| compound | method | remark | substitutional arsenic energy relative to the most stable arsenic state there [eV] | relative energy of the substitutional As–vacancy pair on Rh sites, referenced to the most stable As state there [eV] |
|---|---|---|---|---|
| bulk diffusion of As in fcc Rh | RPBE | the same calculation in r2SCAN missed its lab check | 0.00 | 1.34 |